Computed values

We ran EAM (force field) on Co$_{3}$NiCu (R3m, no. 160) (+0.8% [0001] uniaxial strain) and found that its energy difference ΔE with respect to the unstrained lattice is 0.555 meV/atom and its σ (uniaxial, tension positive) is 1.966 GPa.

When Hg2SSe (P-4m2) is calculated with r²SCAN+D3(BJ)-ATM (remark: doubtful), the Hill-averaged shear modulus G$_{H}$ is 11.24 GPa, the modulus of elasticity (Hill average) is 31.60 GPa, the c$_{11}$ is 79.13 GPa, the c$_{12}$ is 38.03 GPa, the c$_{13}$ is 51.74 GPa and the c$_{33}$ is 65.28 GPa.

We ran PET-MAD-S 1.6 (machine-learned potential) on CdZnSe$_{2}$ (P6$_{3}$mc, no. 186) and found that its softest optical mode frequency at q = 0 (negative if unstable) is 30.04 cm-1.

We ran SCAN on M'-LuTaO4 (P2/c) (remark: doubtful: it includes the strain energy of another functional's geometry) and found that its ΔE relative to Pc is -32.63 meV/atom.